Calculated properties

| formula | system | theory | remark | core-level N 1s binding-energy shift (relative to N bonded to 2 C and Zr in gaseous Zr(NEtMe)4) [eV] |
|---|---|---|---|---|
| SiO₂ (amorphous, dried, strained and exposed Si, free OH: 1.4/nm²) | N atom (in C9H24N3Zr; bonded to 2 C and Zr; N-C 1.45 to 1.47 Å, N-Zr 2.12 Å) of reacted Zr(NEtMe)4 (split into C9H24N3Zr (on O and Si) and C3H8N (on Si)), at a coverage of 0.69/nm² | PBEsol ΔSCF on r²SCAN+rVV10 geometries | not checked against measurements; one small patch, and a learned potential made the glass; the surface is metastable, as it has a lower form; other products may be lower | -0.30 |